First-principles data

optB88-vdW//r2SCAN+rVV10 predicts that the reaction O-H* + Hf(NMe2)4 → O-Hf(NMe2)3* + HNMe2 (Hf(NMe2)4 = tetrakis(dimethylamido)hafnium) at a full inhibitor layer of 3-hexyne (bound by hexyne + H* → C6H11*; 3.1 per nm²), less one molecule per cell, on O-covered TiN(111) (1 ML O in the sites the next N layer would occupy), 1/3 of the O carrying H (1.62 nm² supercell) (remark: not checked against measurements; other bonds change too) has a final-state energy with products adsorbed, relative to reactants at infinite separation of 0.08 eV and an E(separated products) − E(separated reactants) of -1.27 eV.

transition-state theory on optB88-vdW//r2SCAN+rVV10 gives MoCl5 adsorbed on a full inhibitor layer of 1-octanethiol (bound by OctSH → C8H17S* + ½ H2; 6.1 per nm²) on clean (110) surface of tungsten (A = 1.48 nm², P = 10 Pa) (remark: not checked against measurements; the adsorbed precursor is ionized, so this holds only at about one per cell; with estimated vibrations) a log10 θeq of the intact molecule at 400 °C, neglecting reactions of -6.8.